First-principles data

Calculations on CsCl-type HgCa with RPBE yield a ΔE_f of -0.39 eV per atom. In the lab, HgCa (Pm-3m) shows a formation enthalpy of -114 kJ/mol (298 K, Knudsen effusion mass spectrometry). With DFT-PBE, we obtain for InSc₂Y₂N₅ [C2/m, No. 12] a ΔE_f of -1.60 eV per atom. With DFT-PBEsol, we obtain for SnCs₂BrI₅ [I4mm, No. 107] a ΔE_f of -1.18 eV per atom. With WC, we obtain for Hg3S2Te [I-4m2] a ΔE_f of -0.23 eV per atom. With DFT-PBEsol, we obtain for In2Cu [Fm-3m] a ΔE_f of -0.03 eV per atom. Calculations on Ti5Mo2C3N4 [Cm] with DFT-PBE (remark: doubtful: it includes the strain energy of another functional's geometry) yield a ΔE_f of -1.11 eV per atom. Calculations on a 2D form of PbCuO₂ with DFT (LDA) yield a ΔE_f of -0.81 eV per atom. Calculations on Zn₂CuO₃ [P3m1, No. 156] with DFT-PBE yield a ΔE_f of -1.07 eV per atom. With PBE+U, we obtain for V₃Li₂SbO₈ [R3̄m, No. 166] a ΔE_f of -2.42 eV per atom. Calculations on AlMnF₅ [Cmcm, No. 63] (ferromagnetic) with DFT (LDA) (remark: doubtful: it includes the strain energy of another functional's geometry) yield a ΔE_f of -3.20 eV per atom. Calculations on Cr₂CaBaO₆ [P4/mmm, No. 123] (ferromagnetic) with DFT-PBE (remark: doubtful: it includes the strain energy of another functional's geometry) yield a ΔE_f of -2.51 eV per atom. Calculations on Ba3MnGaO6 [R-3c] with PBE+U yield a ΔE_f of -2.59 eV per atom. With LAK, we obtain for SnHf₃O₈ [P2/m, No. 10] (remark: doubtful: it includes the strain energy of another functional's geometry) a ΔE_f of -3.45 eV per atom. Calculations on zinc-blende MgSe with DFT-PBE yield a ΔE_f of -1.25 eV per atom. Experiment gives MgSe (phase not stated) a formation enthalpy of -65.2 kcal/mol (298 K). Calculations on NbSnSr₂O₆ [P4/mmm, No. 123] with DFT-r2SCAN yield a ΔE_f of -2.74 eV per atom. With MS2, we obtain for ZrNb2H4 [I41/a] (remark: doubtful: it includes the strain energy of another functional's geometry) a ΔE_f of -0.37 eV per atom.